Computed values

- BaB4O7 (Pmn21), ion: Cu, by: interstitial: the learned potential PET-MAD (on structures that it relaxed and DFT didn't) migration barrier for interstitial Cu, by a learned potential 1.89 eV, migration barrier for interstitial Cu in all three directions, by a learned potential 2.09 eV